* Zr3Th2Sc5C3N7 (Cm): r2SCAN modulus of rigidity 112 GPa, E 277 GPa
* ZnCd2MgTe4 (I-4), P_Te center: the study of a defect (r2SCAN+rVV10, against HSE06's band edges) ΔHf of the defect at EF = E_VBM + Eg/2 in its most favorable growth limit 0.62 eV
* Pd2Zr3N2 (R-3m): PBEsol mean atomic volume 14.4 Å^3/atom
* GaNi4Hf (F-43m): r2SCAN magnetic moment 0.00 μ_B/atom
* ZrNa2O3 (Fddd): r2SCAN mean atomic volume 12.3 Å^3/atom
* Cr2Te4O11 (P2_1/c), neutral V_Te center: r2SCAN change in net magnetic moment per vacancy 0.00 μB
* LaKTe2 (R-3m): r2SCAN magnetic moment 0.00 μ_B/atom
* PbSi17O36 (I-4), (101) surface: r2SCAN (remark: may be polar) specific surface energy 1.76 J m-2
* Ca2TlLiO4 (I4/mmm), (100) slab, against: TiO2: band alignment in G0W0 (on r2SCAN's bands) (remark: the crystal distorts in a learned potential) quasiparticle ionisation energy (IE) from G_0W_0 5.06 eV, electron affinity χ at the G_0W_0 level 3.15 eV, G0W0 conduction band offset at the most stable surface relative to rutile TiO2 1.63 eV, hole barrier height Φh from rutile-phase TiO2 (G0W0) -3.11 eV, G₀W₀ limiting barrier height for carriers from rutile TiO2 -3.11 eV
* RuCa3NaO6 (R-3c): r2SCAN crystallographic density Dx 4.15 g/cm^3, energy relative to competing phases -27 meV atom⁻¹, atomisation energy per atom 5.25 eV per atom
* Sc2Se2S (Fddd): r2SCAN area-averaged γ of the equilibrium crystal shape (ECS) 0.51 J m-2, percentage of total facet area from the dominant form in the equilibrium morphology 40 %, ECS flatness 1.13, elongation of the Wulff shape 1.08, sphericity of the Wulff shape 0.87, nanoparticle formation energy (size 5 nm) -1.938 eV per atom
* ZnCdSiO4 (Pnma): HSE06 calculated minimum direct band gap 4.03 eV
* CsZr3Te2 (Cmcm): rev-vdW-DF2 ΔHf -0.73 eV per atom
* α-V2O5: r2SCAN+D4 crystallographic density Dx 3.46 g/cm^3, energy relative to competing phases 14 meV atom⁻¹; vs experiment: density 3.32 g/cm³ (293 K)
* Mg11As4Se5 (I-4m2), neutral V_Se center, in the selenium-rich limit: r2SCAN formation energy E_f 4.59 eV
* Mg9CaSi10As20 (C2): derived from HSE06, and from the study of doping limits (r2SCAN, against HSE06's band edges) width of the Fermi-level window between the doping limits 0.61 eV
* TiRbO3 (C2/m), (20-1) slab: r2SCAN (remark: may be polar) specific surface energy 0.69 J m-2
* ScHf3N5 (Cm): r2SCAN ΔHf -1.96 eV per atom
* Zr3Sb2N2 (R-3m): r2SCAN incompressibility 54 GPa
* WMg3N4 (Pnma), (100) slab: r2SCAN+rVV10 semi-local DFT ionization potential (IP) 5.11 eV, depth of the conduction band minimum below the vacuum level in semilocal DFT 1.41 eV
* double perovskite TaScSr2O6 (P2_1/c), H_i center: r2SCAN volume change on inserting one H atom 5.2 Å3
* Ni5Pt3O12 (R3c): r2SCAN+U modulus of rigidity 88 GPa, E 232 GPa
* SnGeF4 (Aem2): HSE06 calculated VBM–CBM gap 5.13 eV
* CuTaW3S8 (P63/mmc): r2SCAN incompressibility 82 GPa